First-principles data

Task: estimate the rev-vdW-DF2 result for surface decomposition of SiHI2* to SiI2* + H* on the Si termination of Mo3Si(110).
Answer: Si-H distance in the transition state (breaking bond) 1.85 Å, magnitude of the transition state's imaginary frequency (rigid slab) 408 cm-1, net Bader charge on the adsorbate in the transition state -0.43 e and zero-point correction to the forward barrier -0.06 eV

Task: estimate the rev-vdW-DF2 result for Si2H6* dissociation to SiH3SiH2* + H* over Si-precovered, Si-terminated tetragonal MoSi2(112) (16.9 adatoms/nm²) (surface cell area 1.24 nm²) (remark: the layer has a lower arrangement that the search missed; the surface itself rearranges; counts from the reactant's rearranged layer).
Answer: Si-H distance in the transition state (breaking bond) 1.63 Å, magnitude of the transition state's imaginary frequency (rigid slab) 312 cm-1, net Bader charge on the adsorbate in the transition state -0.12 e and zero-point correction to the forward barrier -0.08 eV

Q: What does rev-vdW-DF2 give for SiH3Cl* → SiH2Cl* + H* on Si-terminated C54-TiSi2(111) with 10.3 Cl/nm² preadsorbed (surface cell area 1.36 nm²) (remark: the layer has a lower arrangement that the search missed; the surface itself rearranges; counts from the reactant's rearranged layer; the top may be too high, as its layer is in a higher form than the reactant's; may include a further rebuilding of the surface)?
A: The Si-H distance in the transition state (breaking bond) is 1.95 Å, the magnitude of the transition state's imaginary frequency (rigid slab) is 433 cm-1, the net Bader charge on the adsorbate in the transition state is -0.09 e and the zero-point correction to the forward barrier is -0.08 eV.

Q: What does rev-vdW-DF2 give for *SiH4 → *SiH3 + *H on Ru(0001) predosed with oxygen to 7.9 atoms nm⁻² (surface cell area 1.02 nm²)?
A: The Si-H distance in the transition state (breaking bond) is 2.13 Å, the magnitude of the transition state's imaginary frequency (rigid slab) is 231 cm-1, the net Bader charge on the adsorbate in the transition state is 0.25 e and the zero-point correction to the forward barrier is -0.02 eV.

Task: estimate the rev-vdW-DF2 result for scission of SiHI2* into SiI2* and H* on the (011) face of PtSi terminated by Si (axes b < a < c).
Answer: Si-H distance in the transition state (breaking bond) 2.00 Å, magnitude of the transition state's imaginary frequency (rigid slab) 186 cm-1, net Bader charge on the adsorbate in the transition state -0.25 e and zero-point correction to the forward barrier -0.07 eV

Q: What does rev-vdW-DF2 give for surface decomposition of SiHF3* to SiF3* + H* on the Si termination of Mo5Si3(110) (remark: the saddle is mainly another motion than the bond's breaking)?
A: The Si-H distance in the transition state (breaking bond) is 1.50 Å, the magnitude of the transition state's imaginary frequency (rigid slab) is 25 cm-1, the net Bader charge on the adsorbate in the transition state is -0.07 e and the zero-point correction to the forward barrier is -0.02 eV.

Task: estimate the rev-vdW-DF2 result for scission of chemisorbed SiHI into adsorbed SiI and adsorbed H on CsCl-type RuSi(110) with Ru/Si termination.
Answer: Si-H distance in the transition state (breaking bond) 3.37 Å, magnitude of the transition state's imaginary frequency (rigid slab) 461 cm-1, net Bader charge on the adsorbate in the transition state 0.28 e and zero-point correction to the forward barrier -0.08 eV

Q: What does rev-vdW-DF2 give for surface decomposition of SiH3N(CH3)2* to SiH2N(CH3)2* + H* on the Si termination of CoSi2(111) (remark: the saddle is mainly another motion than the bond's breaking)?
A: The Si-H distance in the transition state (breaking bond) is 1.52 Å, the magnitude of the transition state's imaginary frequency (rigid slab) is 232 cm-1, the net Bader charge on the adsorbate in the transition state is -0.04 e and the zero-point correction to the forward barrier is -0.05 eV.

Task: estimate the rev-vdW-DF2 result for the reaction SiH4* → SiH3* + H* on Ni-terminated δ-Ni2Si(100) (axes b < a < c) precovered with 1.9 (EtCp) per nm² (surface cell area 1.57 nm²).
Answer: Si-H distance in the transition state (breaking bond) 2.16 Å, magnitude of the transition state's imaginary frequency (rigid slab) 309 cm-1, net Bader charge on the adsorbate in the transition state -0.09 e and zero-point correction to the forward barrier -0.04 eV

Q: What does rev-vdW-DF2 give for hydrogen loss from adsorbed Si3H8 (Si3H8* → SiH3SiH2SiH2* + H*) on the Ni/Si-terminated NiSi(010) slab with bulk axes b < a < c (remark: the barrier may be too low, as DFT didn't follow the whole path)?
A: The Si-H distance in the transition state (breaking bond) is 2.22 Å, the magnitude of the transition state's imaginary frequency (rigid slab) is 549 cm-1, the net Bader charge on the adsorbate in the transition state is 0.15 e and the zero-point correction to the forward barrier is -0.08 eV.

Task: estimate the rev-vdW-DF2 result for SiHF(a) → SiF(a) + H(a) on CoSi(100)-Co/Si.
Answer: Si-H distance in the transition state (breaking bond) 2.43 Å, magnitude of the transition state's imaginary frequency (rigid slab) 358 cm-1, net Bader charge on the adsorbate in the transition state 0.15 e and zero-point correction to the forward barrier -0.05 eV

Q: What does rev-vdW-DF2 give for dissociation of H from adsorbed SiH2OC(CH3)(CHC(CH3)(O)), leaving SiHOC(CH3)(CHC(CH3)(O))* with H* also adsorbed, at Mo(321)?
A: The Si-H distance in the transition state (breaking bond) is 2.08 Å, the magnitude of the transition state's imaginary frequency (rigid slab) is 656 cm-1, the net Bader charge on the adsorbate in the transition state is -1.94 e and the zero-point correction to the forward barrier is -0.07 eV.

Q: What does rev-vdW-DF2 give for the reaction SiH2OC(CH3)(CHC(CH3)(O))* → SiHOC(CH3)(CHC(CH3)(O))* + H* on Rh(211)?
A: The Si-H distance in the transition state (breaking bond) is 2.10 Å, the magnitude of the transition state's imaginary frequency (rigid slab) is 210 cm-1 and the net Bader charge on the adsorbate in the transition state is 0.14 e.

Q: What does rev-vdW-DF2 give for Si3H8_ad + I_ad → SiH3SiH2SiH2_ad + HI_ad on TiSi(210) (Si-terminated, b < c < a)?
A: The Si-H distance in the transition state (breaking bond) is 2.34 Å, the H-I distance in the transition state (forming bond) is 1.73 Å, the magnitude of the transition state's imaginary frequency (rigid slab) is 140 cm-1, the net Bader charge on the adsorbate in the transition state is -0.97 e and the zero-point correction to the forward barrier is -0.11 eV.

Task: estimate the rev-vdW-DF2 result for surface decomposition of SiHCH2CHCH2* to SiCH2CHCH2* + H* on the Si termination of NiSi2(111).
Answer: Si-H distance in the transition state (breaking bond) 2.00 Å, magnitude of the transition state's imaginary frequency (rigid slab) 891 cm-1, net Bader charge on the adsorbate in the transition state -1.11 e and zero-point correction to the forward barrier -0.10 eV

Q: What does rev-vdW-DF2 give for surface decomposition of SiHI2* to SiI2* + H* on the Si termination of TaSi2(10-12)?
A: The Si-H distance in the transition state (breaking bond) is 2.07 Å, the magnitude of the transition state's imaginary frequency (rigid slab) is 473 cm-1, the net Bader charge on the adsorbate in the transition state is -0.53 e and the zero-point correction to the forward barrier is -0.08 eV.

Task: estimate the rev-vdW-DF2 result for SiHCl(a) → SiCl(a) + H(a) on Ti5Si3(0001)-Si/Ti (remark: the program warned about an electronic state; the barrier may be too low, as DFT didn't follow the whole path).
Answer: Si-H distance in the transition state (breaking bond) 2.17 Å, magnitude of the transition state's imaginary frequency (rigid slab) 70 cm-1, net Bader charge on the adsorbate in the transition state -1.29 e and zero-point correction to the forward barrier -0.04 eV

Q: What does rev-vdW-DF2 give for the reaction SiH3I* → SiH2I* + H* on Si-terminated ZrSi2(021) (axes c < a < b)?
A: The Si-H distance in the transition state (breaking bond) is 1.81 Å, the magnitude of the transition state's imaginary frequency (rigid slab) is 321 cm-1, the net Bader charge on the adsorbate in the transition state is -0.45 e and the zero-point correction to the forward barrier is -0.09 eV.

Task: estimate the rev-vdW-DF2 result for the *SiH2N(C(CH3)(NCH(CH3)2))(CH(CH3)2) → *SiHN(C(CH3)(NCH(CH3)2))(CH(CH3)2) + *H step on copper (111).
Answer: Si-H distance in the transition state (breaking bond) 2.20 Å, magnitude of the transition state's imaginary frequency (rigid slab) 548 cm-1, net Bader charge on the adsorbate in the transition state -0.05 e and zero-point correction to the forward barrier -0.11 eV

Task: estimate the rev-vdW-DF2 result for the reaction SiHCl2(a) → SiCl2(a) + H(a) on RhSi(011) in the MnP structure with Si termination (axes b < a < c).
Answer: Si-H distance in the transition state (breaking bond) 2.40 Å, magnitude of the transition state's imaginary frequency (rigid slab) 375 cm-1, net Bader charge on the adsorbate in the transition state 0.20 e and zero-point correction to the forward barrier -0.07 eV

Task: estimate the rev-vdW-DF2 result for surface decomposition of SiHBr2* to SiBr2* + H* on the Si termination of NbSi2(10-12).
Answer: Si-H distance in the transition state (breaking bond) 1.93 Å, magnitude of the transition state's imaginary frequency (rigid slab) 165 cm-1, net Bader charge on the adsorbate in the transition state -0.76 e and zero-point correction to the forward barrier -0.06 eV

Task: estimate the rev-vdW-DF2 result for the splitting of adsorbed SiH3CH3 into adsorbed SiH2CH3 and one hydrogen adatom on the silicon-terminated (210) face of HfSi (axis lengths b < c < a).
Answer: Si-H distance in the transition state (breaking bond) 1.87 Å, magnitude of the transition state's imaginary frequency (rigid slab) 358 cm-1, net Bader charge on the adsorbate in the transition state -0.73 e and zero-point correction to the forward barrier -0.07 eV

Q: What does rev-vdW-DF2 give for scission of SiH3I* into SiH2I* and H* on the (011) face of IrSi terminated by Si (axes b < a < c) (remark: the saddle has no imaginary mode on a rigid slab; it probably has a faster way to split; the saddle is mainly another motion than the bond's breaking)?
A: The Si-H distance in the transition state (breaking bond) is 1.54 Å, the net Bader charge on the adsorbate in the transition state is 0.09 e and the zero-point correction to the forward barrier is 0.00 eV.

Q: What does rev-vdW-DF2 give for H atom transfer from adsorbed SiHBr to the Si-terminated (112) surface of tetragonal WSi2, leaving SiBr* (remark: the barrier may be too low, as DFT didn't follow the whole path)?
A: The Si-H distance in the transition state (breaking bond) is 2.00 Å, the magnitude of the transition state's imaginary frequency (rigid slab) is 398 cm-1, the net Bader charge on the adsorbate in the transition state is -0.33 e and the zero-point correction to the forward barrier is -0.06 eV.

Q: What does rev-vdW-DF2 give for SiH4* dissociation to SiH3* + H* at the (110) surface of tungsten (remark: it probably has a faster way to split)?
A: The Si-H distance in the transition state (breaking bond) is 1.94 Å, the magnitude of the transition state's imaginary frequency (rigid slab) is 373 cm-1, the net Bader charge on the adsorbate in the transition state is -0.69 e and the zero-point correction to the forward barrier is -0.03 eV.

Q: What does rev-vdW-DF2 give for the reaction Si2H6* + Cl* → SiH3SiH2* + HCl* on Sc/Si-terminated ScSi(010) (axes c < a < b) (remark: a reactant or product has no intact minimum)?
A: The Si-H distance in the transition state (breaking bond) is 2.68 Å, the H-Cl distance in the transition state (forming bond) is 1.34 Å, the magnitude of the transition state's imaginary frequency (rigid slab) is 109 cm-1, the net Bader charge on the adsorbate in the transition state is -1.62 e and the zero-point correction to the forward barrier is -0.08 eV.